Computed values

The (100) face of Dy3Ni3Ga8 in Immm (non-spin-polarized) was studied in r2SCAN meta-GGA, where its work function Φ equals 4.08 eV. Within DFT (PBEsol), the (104) surface of La4Ir in Pbcm is found to have a work function Φ of 2.99 eV. Within r2SCAN meta-GGA, the (023) face of Hf4CuN2 in Cmcm is found to have a work function Φ of 3.54 eV. The (201) face of Ni2ZnP in Pnma (non-spin-polarized) was studied in r2SCAN meta-GGA, where its work function Φ equals 4.77 eV. Within r2SCAN+rVV10, the (2-13) face of Ti4GeSi7 in P-1 is found to have a work function Φ of 4.53 eV. Within r2SCAN meta-GGA, the (10-1) face of Mn5Ga in C2/m is found to have a work function Φ of 3.49 eV. The (10-11) surface of NiAs-type TiAs in P63/mmc was studied in r2SCAN+rVV10, where its work function Φ equals 3.23 eV. The (010) face of Nb6Si5 in Ibam was studied in r2SCAN meta-GGA, where its work function Φ equals 4.39 eV. Within r2SCAN meta-GGA, the (11-22) face of Er5Si3 in P6_3/mcm is found to have a work function Φ of 3.33 eV. The (10-11) face of ScPt2B in P6_222 was studied in r2SCAN meta-GGA, where its work function Φ equals 3.61 eV. Within r2SCAN meta-GGA, the (001) face of SrGaP in Pnma is found to have a work function Φ of 2.24 eV. The (010) face of Fe2Ir in Cmcm was studied in r2SCAN meta-GGA, where its work function Φ equals 5.01 eV. Within r2SCAN meta-GGA, the (112) surface of Na3Li in Immm is found to have a work function Φ of 2.86 eV. Within r2SCAN meta-GGA, the (100) face of TiNiSb in F-43m is found to have a work function Φ of 4.01 eV. Within r2SCAN meta-GGA, the (11-20) face of hexagonal tungsten monocarbide in P-6m2 is found to have a work function Φ of 4.69 eV. In the lab, WC (P-6m2) shows a work function of 3.6 eV (Richardson value, A = 2.7 A/cm2K2, thermionic emission). The (010) face of ScNiCu in Imma (non-spin-polarized) was studied in r2SCAN meta-GGA, where its work function Φ equals 3.81 eV. Within r2SCAN meta-GGA, the (10-10) face of HfZr3N4 in P-3m1 is found to have a work function Φ of 3.11 eV. The (110) face of Mn5FeCo6 in Cmmm was studied in r2SCAN meta-GGA, where its work function Φ equals 4.02 eV. The (110) face of fcc elemental iron in Fm-3m was studied in r2SCAN meta-GGA, where its work function Φ equals 3.85 eV. Measurements on Fe (γ, Fm-3m) find a work function of 4.31 eV (thermionic). Within r2SCAN meta-GGA, the (112) face of Ti4TaAl3 in I4/mcm is found to have a work function Φ of 3.75 eV. The (103) face of ScHf4N5 in Immm was studied in r2SCAN meta-GGA, where its work function Φ equals 2.40 eV. The (301) face of CaAg2Ga in Pnma was studied in r2SCAN meta-GGA, where its work function Φ equals 3.67 eV. The (101) surface of Eu2SiO4 in Pnma was studied in r2SCAN meta-GGA, where its work function Φ equals 2.73 eV. Within r2SCAN meta-GGA, the (010) surface of Hf2NbC2 in C2/c is found to have a work function Φ of 2.71 eV.